First-principles data

clean InAs(110), etch step *In + *AsH2 + HF(g) → *In-F + AsH3(g) (HF turning AsH2 into AsH3; once the site has reacted with 2 HF), cell area 1.57 nm² by r2SCAN+rVV10 => length of the newly formed In–F bond in the product 1.98 angstrom